First-principles data

Compound; System; Theory; Remark; ¹⁷O quadrupolar coupling constant C_Q [MHz]
amorphous InGaZnO4; "O atom (bonded to 2 In, 1 Ga and 1 Zn; 3.25 Å from the defect) at interstitial H (charge -1; as a hydroxyl; nearest metals Zn at 2.3 Å, Ga at 2.3 Å, Ga at 2.5 Å, Ga at 2.6 Å and Zn at 2.9 Å)"; LAK on r2SCAN geometries; "such values missed their lab check; a learned potential made the glass; it may ionize in a larger cell; metals trap two of the electrons, and in HSE06 such forms are almost never as stable as charge +1"; 1.89